DFT results

We ran SevenNet-l3i5 (machine-learned potential) on Hg1 Se1 Te3 Zn3 [No. 25] (+3.38% shear strain between [100] and [010]) and found that its lowest ω_opt(Γ) (< 0 if imaginary) is 26.39 cm⁻¹.
When Ge2 Mo1 Nb3 Si2 [No. 25] is calculated with PET-OMAD-S (machine-learned potential) (remark: doubtful: it relaxed to a cell whose proportions differ from the given one's by over 8%; without LO-TO splitting), the highest-frequency Γ mode without LO–TO splitting is 409 cm⁻¹.
We ran rVV10 on S2 Sn1 Te2 V1 [No. 156] and found that its electronic density of states near the Fermi level (within about 0.2 eV) is 0.439 states/eV per atom, its spin polarization near E_F is 48.22 %, its modulus of rigidity (Hill average) is 15.91 GPa, its Young's modulus (Voigt–Reuss–Hill average) is 41.30 GPa, its elastic stiffness c11 is 81.47 GPa and its elastic stiffness c12 is 35.08 GPa.
We ran PET-OMat-S (machine-learned potential) on Cu1 Ga1 Hg2 S1 Se3 [No. 8] and found that its modulus of rigidity (Hill average) is 19.96 GPa, its Young's modulus (Voigt–Reuss–Hill average) is 53.03 GPa, its highest Γ-point phonon frequency of the simulation cell is 281.5 cm⁻¹, its Voigt-Reuss-Hill Poisson ratio ν_VRH is 0.328, its longitudinal sound speed in the polycrystalline material is 3.454 km s⁻¹ and its polycrystalline transverse sound velocity is 1.746 km s⁻¹.
We ran DFT (PBEsol) on S1 Se1 Sn4 Te2 [No. 160] (+3.6% biaxial strain in the (11-20) plane) (remark: doubtful: the cells may differ in a second way, such as a distortion that only some of them made, so their differences needn't come from the stated change; without LO-TO splitting) and found that its highest-frequency Γ mode without LO–TO splitting is 189 cm⁻¹.
We ran r2SCAN meta-GGA on HgO [I4/m] and found that its lowest ω_opt(Γ) (< 0 if imaginary) is 44.10 cm⁻¹, its mean phonon thermal conductivity κ_ph at a temperature of 300 K is 2.314 W m⁻¹ K⁻¹, its lattice contribution to the thermal conductivity normal to the c axis at 300 K is 2.848 W m⁻¹ K⁻¹, its lattice thermal conductivity κ_L along c at 300 K is 1.247 W m⁻¹ K⁻¹ and its orientation-averaged phonon thermal conductivity at 300 K for isotopically pure material is 2.319 W m⁻¹ K⁻¹.
We ran PET-OMAD-S (machine-learned potential) on In3 Li1 [No. 139] (remark: without LO-TO splitting) and found that its highest-frequency Γ mode without LO–TO splitting is 248 cm⁻¹.
When Ir2 Mg1 Ta1 [No. 123] is calculated with r2SCAN meta-GGA, the cell volume per atom is 15.6 Å³ per atom.
When Ta2CoRu5 [I4/mmm] (at 6 GPa) is calculated with r2SCAN meta-GGA, the relative volume variation is -1.952 %.
When Al1 Bi3 Ga3 N1 [No. 25] is calculated with PET-OMat-S (machine-learned potential), the cell volume per atom is 25.1 Å³ per atom.
When Hf1 S1 Se7 Sn3 [No. 156] (-2.4% biaxial strain in the (0001) plane) is calculated with r²SCAN+D3(BJ), the a is 3.695 angstrom, the unit-cell parameter c is 25.16 angstrom, the calculated density is 6.248 g/cm3, the average nearest-neighbor distance is 2.655 angstrom, the shortest Hf–neighbor distance in the first coordination shell is 2.655 angstrom and the longest Hf bond length in the first coordination shell is 2.656 angstrom.
We ran PET-MAD-S 1.6 (machine-learned potential) on ZrNbAlGa3 [R3m] and found that its formation enthalpy is -0.43 eV/atom.